First-principles data

monolayer MoSTe stacked on monolayer MoSeTe
functional: r²SCAN+rVV10
interlayer binding energy: 17.56 meV/Å²
interlayer distance d: 3.976 Å
interface dipole Δ: -0.01 eV

PtSe2 on SnSb2Te4
functional: r²SCAN+rVV10
interlayer binding energy: 15.37 meV/Å²
interlayer distance d: 3.429 Å
interface dipole Δ: 0.192 eV

WSi2N4 on CdPSe3
functional: r²SCAN+rVV10
interlayer binding energy: 15.84 meV/Å²
interlayer distance d: 3.403 Å
interface dipole Δ: -0.102 eV

monolayer MoTeS stacked on monolayer ZrSSe
functional: r²SCAN+rVV10
interlayer binding energy: 15.69 meV/Å²
interlayer distance d: 3.347 Å
interface dipole Δ: -0.006 eV